Simulation summary

## CuAl (C2/m, #12), aluminum atoms randomly occupying copper lattice sites, 6.0 defects per 100 lattice sites, i.e. 12% of the Cu sublattice
PBEsol results
shortest distance from Cu to the nearest Cu: 2.49 Å
shortest distance from Cu to the nearest Al: 2.34 Å
shortest distance from Al to the nearest Al: 2.50 Å